First-principles data

Formula & Symmetry & System & Method & Remark & Result & experiment \\
\hline
Co$_3$GaInO$_6$ & Cm, No. 8 & - & DFT (r2SCAN) & - & highest spin moment of any atom 2.610 Bohr magnetons & - \\
CrO$_{13}$Pb$_4$V$_3$ & R3m, No. 160 & - & PBE+U & - & highest spin moment of any atom 2.890 Bohr magnetons & - \\
Gd$_2$O$_3$ & P$\bar{3}$m1, No. 164 & on the lattice of La2O3 & DFT (PBEsol) & - & highest spin moment of any atom 6.786 Bohr magnetons & - \\
Al$_2$EuGe & Pnma, No. 62 & - & PBE+U & - & highest spin moment of any atom 6.720 Bohr magnetons & - \\
thortveitite-type Mn$_2$O$_7$P$_2$ & - & - & hybrid DFT (HSE06) & - & highest spin moment of any atom 4.597 Bohr magnetons & - \\
Ba$_2$LaRuSe$_6$ & R$\bar{3}$, No. 148 & at 1.5 GPa & DFT (PBE) & doubtful & highest spin moment of any atom 1.354 Bohr magnetons & - \\
Cs4CdNi3F12 & R-3m & +3.6% biaxial strain in the (0001) plane, other dimensions held & DFT (PBEsol) & - & highest spin moment of any atom 1.675 Bohr magnetons; strain energy per atom 11.79 meV per atom; mean in-plane stress σ$_∥$ (positive = tensile) 3.368 GPa & - \\
FeNbO$_6$Pb$_2$ & Pmm2, No. 25 & spins alternating (100) planes & DFT (PBEsol) & - & highest spin moment of any atom 3.771 Bohr magnetons & PbFe0.5Nb0.5O3 (alloy, rhombohedral perovskite, R3): ordered moment 0.8 μB (polycrystal, for Fe, 77 K, neutron diffraction) \\